W3TaB4 (space group Amm2), +1% biaxial strain in the (100) plane | PET-MAD-S 1.6 (machine-learned potential) | strain energy per atom: 3.120 meV atom⁻¹ | mean biaxial stress (tension positive): 4.821 GPa
Hf2Zr2Se7Te (space group Pm), +1.5% uniaxial strain along [100], other dimensions held | rev-vdW-DF2 | strain energy per atom: 1.635 meV atom⁻¹ | σ_uniaxial (tensile > 0): 1.429 GPa